Within r2SCAN on r2SCAN+rVV10 geometries, an N atom (bonded to N, and to 2 Rh of the surface) of intact adsorbed N2O on bare Rh(111) slab (coverage 1.01 per nm²) (remark: at best metastable, as a reacted form is lower) is found to have a Bader charge on N in the ground state of -0.42 e, a Bader charge of N with the core hole (hole charge included) of -0.63 e and an extra electrons in the adsorbate's Bader volumes with the core hole relative to the ground state (overestimate of charge transfer) of 0.98.
Within HSE06 hybrid DFT, Ru on B's site in BN [F-43m] is found to have a most positive stable charge state of 1 e and a minimum stable charge q<sub>min</sub> of -2 e.
Within RPBE ΔSCF on r2SCAN+rVV10 geometries, a Zr atom (in C9H17N2Zr; bonded to 2 N and 5 C, and to 2 O of the surface) of reacted ZrCp(NMe2)3 (split into C9H17N2Zr (on Mo and O) and C2H6N (on Mo)) on Mo(110) slab with a p(2×1) array of O adatoms in threefold-coordinated hollows (½ monolayer) (coverage 0.89 per nm²) (remark: its lab check passed, but had no case like this; its calibration, in a metal, may not carry over; other products may be lower; less sure for a transition metal in a compound) is found to have a Zr 3d5/2 core-level binding energy relative to E<sub>F</sub> (calibrated against one experimental peak) of 180.76 eV.
The reaction Mo(PhEt)2 → C16H19Mo* + H* (by C-H scission; Mo(PhEt)2 = bis(ethylbenzene)molybdenum) at a full inhibitor layer of 3-hexyne (bound by hexyne → C6H9* + ½ H2; 3.4 per nm²) on bare W(110) (1.48 nm² cell) was studied in optB88-vdW//r2SCAN+rVV10 (remark: not checked against measurements; a structure isn't fully relaxed), where its saddle-point energy relative to the isolated reactants equals 1.13 eV, its transition-state destabilization by the inhibitor (positive if raised), inhibited minus uninhibited surface at their respective best sites equals 4.02 eV and its final-state energy with products adsorbed, relative to reactants at infinite separation equals 0.58 eV.
A Si atom (bonded to 2 O at 1.60 to 1.61 Å and 2 N at 1.69 to 1.73 Å; 0.8 Å into the amorphous SiO2 from the interface) in a stack of nitrided SiO2 on Si0.75Ge0.25(110) strained to Si was studied in PBEsol ΔSCF on HSE06 geometries (remark: atoms' shifts narrowly missed their lab check; one small model of the interface; the frozen core made Si's shifts 12% too large in test molecules; includes this model's interface dipole), where its Si 2p core-level shift with respect to the mean binding energy in the Si<sub>0.75</sub>Ge<sub>0.25</sub> interior equals 2.23 eV, its Si 2p core-level shift in the initial-state approximation, referenced to the mean line inside the Si<sub>0.75</sub>Ge<sub>0.25</sub> equals 0.67 eV and its final-state screening component of the Si 2p XPS shift from the mean line in the bulk-like region of the Si<sub>0.75</sub>Ge<sub>0.25</sub> equals 1.56 eV.
Within ωB97M-V/SMD//B3LYP-D4, the aqueous cleavage of the Si-Cl bond of SiCl(OH)2-Cl by HF (3 further explicit waters, etchant at 1 mol/L, associative path) (remark: this method missed its lab check) is found to have a relative Gibbs energy of the pre-reactive complex (25 °C, separated reactants as zero) of 16.5 kJ mol⁻¹, a free energy of activation from the separated reactants to the first transition state at 25 °C (Si–F bond formation with 2 hydrogen transfers) of 44.7 kJ mol⁻¹, a Gibbs energy of the addition intermediate at 25 °C measured from the isolated reactants of -2.2 kJ mol⁻¹, a Gibbs free energy of TS2 (Si–Cl bond cleavage) relative to the separated reactants at 25 °C of -1.3 kJ mol⁻¹ and a Gibbs energy ΔG of the post-reactive complex relative to the reactants at infinite separation (25 °C) of -33.2 kJ mol⁻¹.
Within LC-ωPBE-D3(BJ)/SMD//B3LYP-D4 with no outer waters, the aqueous equilibrium [Ce(H2O)9]⁴⁺ + C3H2O4²⁻ ⇌ [Ce(C3H3O4)(OH)(H2O)6]²⁺ + 2 H2O (ligand, in any protonation state: malonate) (remark: the same calculation in ωB97M-V/SMD missed its lab check; the method's mean absolute error on like measurements is 8.8 log units) is found to have a log₁₀ K<sub>bind</sub> (25 °C) of 30.3.
the gas-phase reaction SiH3(NHEt) → SiH3(NH2) + C2H4 was studied in transition-state theory on ωB97M(2)//PBE0-D3(BJ) (remark: not checked against measurements), where its decadic logarithm of k∞ in s⁻¹ at a temperature of 200 °C equals -20.1, its decadic logarithm of k∞ in s⁻¹ at a temperature of 300 °C equals -14.3 and its decadic logarithm of k∞ in s⁻¹ at a temperature of 400 °C equals -10.1.
A substrate-free layer, 0.64 nm thick, parallel to the (10-10) plane of Co (cobalt) [P6<sub>3</sub>/mmc, #194] (6 atomic layers, both faces Co-terminated and cut 0.71 Å above the next layer) was studied in DFT (PBEsol), where its separation of atomic planes 1 and 2 from the top after relaxation equals 0.607 Å, its separation of atomic planes 2 and 3 from the top after relaxation equals 1.446 Å and its separation of atomic planes 3 and 4 from the top after relaxation equals 0.689 Å.
the gas-phase dissociative ionization e⁻ + RhCp(PH3) → Rh(PH3) + Cp⁺ + 2 e⁻ was studied in ωB97M-V//ωB97X-D3(BJ) (remark: not checked against measurements; a ground state's spin is unsure), where its thermochemical threshold at 0 K equals 11.10 eV.
An O atom (of a hydroxyl; neighbours Zn at 1.96 Å (which has 5 O), In at 2.14 Å (5 O); H at 0.987 Å; 0.99 Å from the defect) at interstitial H (charge -1; as a hydroxyl; nearest metals Zn at 2.3 Å, In at 2.6 Å, Zn at 2.9 Å, In at 2.9 Å and Ga at 2.9 Å) in low-density amorphous InGaZnO<sub>4</sub> (5.53 g/cm³) was studied in r2SCAN meta-GGA (remark: not checked against measurements; a learned potential made the glass; metals trap two of the electrons, and in HSE06 such forms are almost never as stable as charge +1; without the cell's charged background, about 0.2 eV higher per unit of positive charge; with the core hole its sign may differ), where its O 1s BE shift (initial state only) vs. mean O BE of the defect-free film equals 0.22 eV and its change in the atom's initial-state O 1s binding energy on introducing the defect equals -0.35 eV.
Within ωB97M-V//ωB97X-D3(BJ), gaseous MoCl(OMe)⁻ (anion of: chloro(methoxo)molybdenum) is found to have a lowest-energy spin multiplicity of 6.
Within optB88-vdW//rev-vdW-DF2, the reaction Al(N(CH3)2)(EtCp)* → Al(EtCp)* + N(CH3)2* on Al/Ir-terminated IrAl(110) (remark: the same calculation in rev-vdW-DF2 missed its lab check; the barrier may be far too high, as the path may not begin at the reactant's lowest pose) is found to have an E<sub>a</sub> from the adsorbed reactant of 0.81 eV.
the aqueous-phase reaction between NH<sub>2</sub>OH and Si(OH)(NHSiH<sub>3</sub>)<sub>3</sub> forming Si(OH)(ONH<sub>2</sub>)(NHSiH<sub>3</sub>)<sub>2</sub> and SiH<sub>3</sub>(NH<sub>2</sub>) (undissociated molecules at 1 mol/L in pure water, no explicit solvent) was studied in LC-ωPBE-D3(BJ)/SMD//B3LYP-D4 (remark: checked against only a few measurements), where its change in Gibbs energy on reaction at 25 °C equals -17.0 kJ mol⁻¹.
gaseous Ru(CO)2(PMe3) (name: dicarbonyl(trimethylphosphine)ruthenium) was studied in r2SCAN-D4//ωB97X-D3(BJ), where its E<sub>el</sub>(S = 1) − E<sub>el</sub>(S = 0) equals 0.25 eV.
Within ωB97X-D3(BJ), the gas-phase ligand-exchange reaction Rh(CH<sub>2</sub>CHCH<sub>2</sub>)<sub>3</sub> + Si<sub>2</sub>H<sub>6</sub> → RhH(CH<sub>2</sub>CHCH<sub>2</sub>)<sub>2</sub> + CH<sub>2</sub>CHCH<sub>2</sub>SiH<sub>2</sub>SiH<sub>3</sub> is found to have a ΔS of reaction at 1 bar and 298 K of 45.1 J/(mol K) and a reaction zero-point energy change ΔE<sub>ZPE</sub> of -3.3 kJ mol⁻¹.